Computed values

Task: estimate the r2SCAN meta-GGA result for Ge3 O12 Sb4 (110) in I-43d (O-terminated, with a half-occupied layer of Sb, O and Ge beneath).
Answer: surface energy 0.71 J/m²

Task: estimate the r2SCAN meta-GGA result for juangodoyite Na<sub>2</sub>Cu(CO<sub>3</sub>)<sub>2</sub> (100) in P2<sub>1</sub>/c (NaO-terminated, with O beneath).
Answer: moment within spheres of topmost atoms (Cu) 0.66 μB